Simulation summary

| crystal | space group | functional | theoretical lowest direct band-to-band transition energy minus band gap in DD-RSH-CAM [eV] |
|---|---|---|---|
| Zn4Sn3O10 | Pmn21 | DD-RSH-CAM with spin-orbit coupling | 0.00 |
| CsAgTe | P63/mmc | DD-RSH-CAM with spin-orbit coupling | 0.00 |
| SrPtH4 | C2/c | DD-RSH-CAM with spin-orbit coupling | 0.31 |
| Ge2TeI2 | R-3m | DD-RSH-CAM with spin-orbit coupling | 0.00 |
| BiAsO3 | Pnn2 | DD-RSH-CAM with spin-orbit coupling | 0.07 |
| CuAl2Si2As5 | C2 | DD-RSH-CAM with spin-orbit coupling | 0.20 |
| Sr2Sn2V4WMoO22 | P1 | DD-RSH-CAM with spin-orbit coupling | 0.04 |
| LiGe2Br5 | Cm | DD-RSH-CAM with spin-orbit coupling | 0.06 |